First-principles data

With r²SCAN, we obtain for TiPdMnSe$_{4}$ [Cm] a highest phonon frequency of 299 cm-1, a mean phonon frequency of 143 cm-1, a Debye temperature of the mean phonon frequency of 274 K, a widest phonon gap of 14 cm-1, a zero point energy of 26.6 meV/atom and an isochoric specific heat at 298 K of 0.318 J/(g K).